DFT results

| Formula | Symmetry | Theory | Bulk modulus [GPa] |
|---|---|---|---|
| ScInAlN3 | P3m1 | PBEsol | 213 |
| WRuP2 | P6_3/mmc, hexagonal | HSE06 | 253 |
| MgZrIrAl | F-43m | LDA | 158 |
| V2Hf2CN3 | P4/mmm, tetragonal | PBEsol | 275 |
| Al3Cd3SbAs2Se3 | Cm, monoclinic | PET-MAD-S 1.6 (machine-learned potential) | 55 |
| In3Cu3Pd2 | P-62m, hexagonal | PBEsol | 121 |
| GeSi7C8 | F-43m, cubic | GFN1-xTB (tight binding) | 200 |
| WYbO4 | Cmmm, orthorhombic | r2SCAN | 173 |